Calculated properties

formula	symmetry	case	functional	result
CuLi2S4Sb	Pc	under biaxial strain of -2% in the (001) plane	Hartree-Fock	median photon energy hν for optical transitions 14.14 eV
Ni2In-type F2Sr	-	-	PBEsol	median photon energy hν for optical transitions 13.06 eV
Ga2MgTe4	Aem2	-	HSE12	median photon energy hν for optical transitions 5.231 eV
chalcopyrite AgInSe2	-	uniaxial [001] strain of +2.4%	r2SCAN	median photon energy hν for optical transitions 4.056 eV; ΔE vs. the undeformed cell 1.114 meV per atom; σ (uniaxial, tension positive) 0.558 GPa